DFT results

Si(110) with adsorbed H covering the rest of the surface, band of the Si-H stretch of SiH bonded to three Si (3 modes per cell) at the reacting site after the step SiHCl3(g) → SiHCl2* + Cl* (at two bonded surface atoms (bare Si and bare Si)), 1.3 nm² cell
functional: r2SCAN+rVV10
remark: the product may have lower forms
mean length of the stretching bonds: 1.490 Å
Cartesian force constant between the bond's two atoms (along the bond): 16.3 eV/Å²

clean β-Si3N4(0001) surface, band of the C-C stretch of CH3 bonded to C (mixed with the rock of CH3 bonded to C; N-C stretch of CH3 bonded to N; the higher in wavenumber of 2 such; one mode per cell) at the reacting site after the step Hf(NEtMe)4 → Hf(NEtMe)3* + NEtMe*, 1.5 nm² cell
functional: r2SCAN+rVV10
remark: the product may have lower forms
mean length of the stretching bonds: 1.518 Å
Cartesian force constant between the bond's two atoms (along the bond): 18.5 eV/Å²
share of the named motion in the band: 26 %

hydroxylated α-cristobalite SiO2(101) (single silanols, 4.9 OH/nm²), band of the Si-O stretch of OH bonded to Si (mixed with the bend of OH bonded to Si; motion of the slab's own bonds; 3 modes per cell) at the reacting site before the step Hf-O-H* + ZrCl4 → Hf-O-ZrCl3* + HCl (earlier: HfCl4 binds at O-H and loses Cl as HCl, then H2O replaces the grafted group's Cl with OH, releasing HCl (three times)), 1.6 nm² cell
functional: rev-vdW-DF2
mean length of the stretching bonds: 1.633 Å

hydroxyl-terminated α-Al2O3(0001) (15.3 μ-OH/nm²), band of the C-H stretch of CH3 bonded to O (one mode per cell) at the reacting site after the step O-H* + Hf(OMe)4 → O-Hf(OMe)3* + MeOH, 1.4 nm² cell
functional: PBEsol
remark: the product may have lower forms
mean length of the stretching bonds: 1.111 Å

hydroxylated monoclinic HfO2(-111), with 2.3 terminal OH and 2.3 bridging OH per nm², band of the O-H stretch of hydrogen-bonded OH bonded to two Hf (2 modes per cell) at the reacting site before the step O-H* + SiMe3(NMe2) → O-SiMe3* + HNMe2, 1.3 nm² cell
functional: PBEsol
mean length of the stretching bonds: 1.030 Å

Ge(110) with adsorbed H covering the rest of the surface, band of the Ge-Si stretch of SiH3 bonded to Ge (one mode per cell) at the reacting site before the step SiH3* → SiH* + H2(g) (at two bonded surface atoms (Ge-SiH3 and Ge-H)), 1.4 nm² cell
functional: r2SCAN+rVV10
mean length of the stretching bonds: 2.392 Å
Cartesian force constant between the bond's two atoms (along the bond): 8.0 eV/Å²